MACE-MPA-0 (machine-learned potential) gives a neutral C-on-Si antisite in Si4Ge3C (space group P-43m) (32-atom cell, from the pure elements) an E_form of 1.96 eV.

r²SCAN predicts that a neutral missing cadmium atom (VCd) in CdBeSi₂P₄ (space group I4̄) (32-atom cell, from the pure elements) (remark: doubtful: it includes the strain energy of another functional's geometry) has an E_form of 3.00 eV.

r²SCAN gives a neutral native chromium interstitial (Crᵢ) in chromium trifluoride (space group R3̄c) (32-atom cell, F-rich) (remark: doubtful) an E_form of 15.32 eV.

r²SCAN gives a neutral Li vacancy (site 2 of 2) in Li3Sb (space group Pm-3m) (32-atom cell, Li-rich) an E_form of 0.95 eV.

GGA-PBEsol predicts that a neutral missing bismuth atom (VBi) in CuBi (space group P6₃/mmc) (32-atom cell, Bi-rich) (remark: doubtful: it includes the strain energy of another functional's geometry) has an E_form of 1.59 eV.

GGA-PBE gives a neutral missing tungsten atom (VW) in WZrC (space group P3m1) (27-atom cell, from the pure elements) an E_form of 3.61 eV.

PBE+D3(BJ) gives a neutral indium-on-gallium antisite defect (InGa) in ordered In₀.₅Ga₀.₅N (space group R3m) (28-atom cell, from the pure elements) (remark: doubtful: it includes the strain energy of another functional's geometry) an E_form of 1.14 eV.

rev-vdW-DF2 predicts that a neutral hafnium-on-zirconium antisite defect (HfZr) in ZrHf₂Se₆ (space group P3̄m1) (36-atom cell, from the pure elements) (remark: doubtful: it includes the strain energy of another functional's geometry) has an E_form of 0.05 eV.

PET-OMAD-S (machine-learned potential) predicts that a neutral V vacancy in TiVC2 (space group R-3m) (28-atom cell, from the pure elements) has an E_form of 6.42 eV.

DFT-LDA predicts that a neutral missing oxygen atom (VO) (next to 6 Mg) in ZnMg₂O₃ (space group P3̄m1) (under +1.2% of biaxial strain in the (0001) plane ({111} on the underlying cubic axes), 24-atom cell, from the pure elements) has an E_form of 7.32 eV.

GGA-PBE gives a neutral missing gallium atom (VGa) (next to 3 As and 1 P) in Ga₄N₂PAs (space group P3m1) (32-atom cell, from the pure elements) an E_form of 0.76 eV.

GGA-PBE predicts that a neutral titanium-on-zirconium antisite defect (TiZr) in TiZrHfN₃ (space group Imm2) (30-atom cell, from the pure elements) (remark: doubtful: it includes the strain energy of another functional's geometry) has an E_form of -0.08 eV.

AM05 predicts that a neutral native phosphorus interstitial (Pᵢ) in cadmium diphosphide (space group Pna2₁) (24-atom cell, Cd-rich) (remark: doubtful: it includes the strain energy of another functional's geometry) has an E_form of 2.01 eV.

PBE+D3(BJ) gives a neutral S-on-Se antisite in Hf2ZrS4Se2 (space group C2/m) (27-atom cell, from the pure elements) an E_form of -0.53 eV.

PET-OMat-S (machine-learned potential) gives a neutral hydrogen interstitial (Hᵢ) in Al₄NiPt₃ (space group R3) (32-atom cell, from the pure elements) an E_form of 0.78 eV.

PET-MAD-S 1.6 (machine-learned potential) predicts that a neutral missing phosphorus atom (VP) in CuCaP (space group P6₃/mmc) (24-atom cell, from the pure elements) has an E_form of 4.08 eV.